Simulation summary

formula & symmetry & case & theory & remark & result \\
\hline
Cu$_{2}$BaP$_{4}$ & Fddd & - & DFT-PBEsol & - & DOS within ~0.4 eV of E$_{F}$ 0.182 states/eV per atom \\
RhNbSi & Pnma & neutral point defect $\mathrm{Si_{Rh}}$, 24-atom supercell & r2SCAN+SOC & - & DOS within ~0.4 eV of E$_{F}$ 0.444 states/eV per atom \\
Cu$_{5}$NiPt$_{2}$ & P$\bar{4}$m2 & - & hybrid DFT (HSE06) & doubtful: the cells may be in different spin or electronic states, so their differences needn't come from the stated change & DOS within ~0.4 eV of E$_{F}$ 0.365 states/eV per atom \\
Al$_{9}$WNbTa & Fmm2 & neutral point defect $\mathrm{Ta_{Al}}$ (next to 8 Al, 1 Nb, 1 Ta and 2 W), 36-atom supercell & DFT-PBEsol & - & DOS within ~0.4 eV of E$_{F}$ 0.294 states/eV per atom \\
TiPdTe4 & P-3m1 & neutral Te-on-Pd antisite, 24-atom cell & rVV10 & - & DOS within ~0.4 eV of E$_{F}$ 0.659 states/eV per atom \\
YZrPSe & R3m & neutral P vacancy, 28-atom cell & v2-sregTM & - & DOS within ~0.4 eV of E$_{F}$ 0.485 states/eV per atom \\
SnGaMg$_{5}$ & P4/mmm & point defect $\mathrm{Si_{Ga}}$, substituted fraction x = 1/8 & TPSS & doubtful & DOS within ~0.4 eV of E$_{F}$ 0.280 states/eV per atom \\
Hf2NiCu3Ga2 & P3m1 & - & rev-vdW-DF2 & - & DOS within ~0.4 eV of E$_{F}$ 0.449 states/eV per atom \\
Ti$_{4}$CO$_{5}$ & P$\bar{1}$ & neutral point defect $\mathrm{V_{O}}$ (site 1 of 3), 30-atom supercell & GFN1-xTB (tight binding) & - & DOS within ~0.4 eV of E$_{F}$ 1.397 states/eV per atom \\
Heusler Co$_{2}$MnGe & - & point defect $\mathrm{Ir_{Mn}}$, 25% Ir-doped & WC & - & DOS within ~0.4 eV of E$_{F}$ 0.602 states/eV per atom; spin polarization near the Fermi level 3.60 %; total spin moment m$_{s}$ of the cell 18.43 μ_B; largest atomic spin magnetic moment 2.983 μ_B \\
Sc$_{4}$Sb$_{3}$S & Cmmm & - & DFT-PBEsol & - & DOS within ~0.4 eV of E$_{F}$ 0.366 states/eV per atom; G$_{H}$ 44.27 GPa; Young's modulus (Voigt–Reuss–Hill average) 111.6 GPa; Poisson's ratio (Hill) 0.260; polycrystalline longitudinal elastic wave velocity v$_{l}$ 5.074 km/s; speed of sound (shear waves, polycrystal) 2.889 km/s \\
Hf2Zr3Se7Te3 & Cm & - & v2-sregTM & - & DOS within ~0.4 eV of E$_{F}$ 0.188 states/eV per atom \\